First-principles data

Q: What does DFT-LDA give for a dilute Fe impurity in Zr4AlC3 (P63/mmc, no. 194)?
A: The enthalpy of solution of Fe substituting for Al is 2.03 eV, the ΔH_sol(Fe on Al site) at saturation is 2.28 eV and the volume change per Fe atom substituting for Al is -5.3 Å³.